First-principles data

r2SCAN+rVV10 gives Ti-substituted HfO<sub>2</sub> (monoclinic, P21/c) with a Ti cation fraction of 6.25% (clamped to the polar phase's (001) plane at -2% biaxial strain, in its own lowest orientation, one quasi-random Hf30Ti2O64 cell) a mean Bader charge of Ti of 2.35 e, a mean Bader charge of Hf of 2.71 e and a mean Bader charge of O of -1.34 e. r2SCAN+rVV10 predicts that Ti-substituted ZrO<sub>2</sub> (monoclinic, P21/c) with a Ti cation fraction of 6.25% (clamped to the polar phase's (111) plane at -1% biaxial strain, in its own lowest orientation, one quasi-random Zr30Ti2O64 cell) (remark: the monoclinic phase is strongly distorted) has a mean Bader charge of Ti of 2.36 e, a mean Bader charge of Zr of 2.69 e and a mean Bader charge of O of -1.33 e. r2SCAN+rVV10 gives titanium-doped Hf<sub>0.5</sub>Zr<sub>0.5</sub>O<sub>2</sub> in the polar Pca2_1 phase, Ti on 6.25% of cation sites ((111) film at +2% biaxial strain, one quasi-random Hf15Zr15Ti2O64 cell) a mean Bader charge of Ti of 2.36 e, a mean Bader charge of Hf of 2.73 e, a mean Bader charge of Zr of 2.69 e and a mean Bader charge of O of -1.35 e.